DFT results

crystal & space group & case & method & remark & result \\
\hline
amorphous In-Ga-Zn oxide (In:Ga:Zn = 2:2:1) & - & O atom (bonded to 2 Ga and 1 Zn; 2.74 Å from the defect) at interstitial H (charge -1; as H on metal; nearest metals Ga at 1.7 Å, Zn at 1.8 Å, Zn at 2.7 Å, Ga at 3.0 Å and Ga at 3.1 Å) & LAK on r2SCAN geometries & such values missed their lab check; a learned potential made the glass; usually not the lowest form at this charge & ¹⁷O quadrupole coupling constant (C_Q) 4.62 MHz \\
Ru(0001) (clean surface) & - & reaction RuO4 → RuO3* + O* at a full inhibitor layer of N,N-dimethylaniline (bound by PhNMe2 → C8H10N* + ½ H2; 1.9 per nm²), less one molecule per cell,, lateral cell area: 1.57 nm² & r2SCAN+rVV10 & not checked against measurements; an unconfirmed saddle & transition-state energy relative to the separated reactants -5.65 eV; increase in TS energy caused by the inhibitor, relative to the uninhibited surface, each at its best site -0.39 eV \\
amorphous multicomponent oxide with In, Ga and Zn cations in a mole ratio of 3:1:2 & - & O atom (bonded to 3 In; 2.80 Å from the defect) at an O vacancy (charge 0; the missing O was bonded to 1 In, 1 Ga and 2 Zn; nearest metals Ga at 1.8 Å, Zn at 1.9 Å, Zn at 2.4 Å, In at 2.5 Å and In at 3.4 Å) & r²SCAN & such values missed their lab check; a learned potential made the glass & ¹⁷O quadrupole coupling constant (C_Q) -4.97 MHz; electric field gradient asymmetry parameter 0.70 \\
isolated neutral Cu–In diatomic system & - & lowest-lying state found, unrestricted orbitals & scalar-relativistic r2SCAN & - & net number of unpaired electrons at 2.2 Å 0.00 \\
rhombohedral ZrBr (zirconium monobromide) & R-3m & - & rev-vdW-DF2 & its phonons are doubtful & ω_max (no LO–TO splitting) 246 cm^-1; ZPE 0.027 eV atom⁻¹; vibrational contribution to the molar entropy at 298 K, per mole of formula units 72.4 J/(mol K) \\
gaseous GaCl2 & - & name: gallium dichloride & B2GP-PLYP-D3(BJ)//ωB97X-D3(BJ) & not checked against measurements & vertical ionization potential 9.28 eV; adiabatic ionisation energy 8.11 eV; VEA 2.37 eV; EA (adiabatic) 3.03 eV; VDE (anion) 3.60 eV \\
heavily doped β-Ga2O3 (C2/m) in which W occupies 1.67% of the Ga positions (N_W = 6.3×10²⁰ cm⁻³) & - & dopants: neutral and periodic, site neighbors: 6 O, lattice: undoped r2SCAN, site symmetry: m, SOC: off & r²SCAN & not checked against measurements; dopant states pin the Fermi level, so the carrier count is an estimate & calculated center of gravity of the majority-spin in-gap impurity band relative to the valence-band maximum 2.82 eV; calculated lower edge of the majority-spin in-gap impurity band relative to the VBM 2.80 eV; calculated majority-spin in-gap impurity band maximum above the valence band edge 2.82 eV; occupancy of the majority-spin in-gap impurity band 100 %; W-projected weight of the in-gap impurity band (majority spin) 79 %; fraction of the majority-spin in-gap impurity band localized on the nearest neighbors of W 9 % \\
amorphous-phase InGaZnO4 & - & Zn atom (bonded to 5 O; to 4 O without the defect; 3.77 Å from the defect) at an O vacancy (charge +2; the missing O was bonded to 1 In, 1 Ga and 1 Zn; nearest metals In at 2.1 Å, Ga at 2.3 Å, Zn at 2.4 Å, In at 3.0 Å and In at 3.4 Å) & HSE06 on r2SCAN geometries & such values missed their lab check; a learned potential made the glass & ⁶⁷Zn quadrupolar coupling constant C_Q 33.3 MHz \\
amorphous In-Ga-Zn oxide (In:Ga:Zn = 5:1:6) & - & O atom (bonded to 4 Zn; 3.12 Å from the defect) at interstitial H (charge +1; as a hydroxyl; nearest metals Zn at 2.6 Å, In at 2.7 Å, In at 2.7 Å, In at 2.9 Å and Zn at 2.9 Å) & r²SCAN & not checked against measurements; a learned potential made the glass; without the cell's charged background, about 0.2 eV higher per unit of positive charge; with the core hole its sign may differ & initial-state oxygen 1s core-electron binding energy minus its mean value in the film without defects -0.01 eV; O 1s binding energy shift in the initial-state approximation, relative to the same atom without the defect -0.24 eV \\
the aqueous cleavage of the Si-N bond of SiF3-NHSiH3 (a cluster model of silicon nitride) by water (helped by acetic acid) & - & 3 further explicit waters, etchant at 1 mol/L, associative path & r2SCAN-D4/SMD//B3LYP-D4 & this method missed its lab check; no saddle was found, so a constrained structure stands in for it & ΔG‡(TS1) vs. separated reactants (Si–O formation, 25 °C) 25.3 kJ mol⁻¹; fourth transition-state free energy with respect to infinitely separated reactants (silicon–nitrogen bond cleavage, 25 °C) -9.9 kJ mol⁻¹ \\
β-Si3N4(0001) with 6.0 NH2 and 6.0 NH per nm² & - & band of the symmetric N-H stretch of NH2 bonded to Si (2 modes per cell) at the reacting site after the step N-H* + Hf(NEtMe)4 → N-Hf(NEtMe)3* + HNEtMe, 1.5 nm² cell & GGA-PBEsol & such values missed their lab check in r2SCAN+rVV10; the product may have lower forms & intensity-weighted mean harmonic frequency 3393 cm^-1 \\
a-Al2O3 slab with 7.2 surface OH per nm² & - & isopropoxodimethylaluminium adsorbed on a full inhibitor layer of acetylacetone (enol) (bound by Hacac + OH* → C5H7O2* + H2O; 3.6 per nm²), less one molecule per cell,, lateral cell area: 1.11 nm² & transition-state theory on optB88-vdW//r2SCAN+rVV10 & not checked against measurements; a better pose may have been missed; one patch of a glass that a learned potential made; the slab has a lower form; with estimated vibrations & molecular desorption activation energy from the local Arrhenius slope at 250 °C 1.28 eV; log10(k_des/s⁻¹) for molecular desorption at 150 °C 5.3; log10(k_des/s⁻¹) for molecular desorption at 250 °C 8.3; log10(k_des/s⁻¹) for molecular desorption at 350 °C 10.2 \\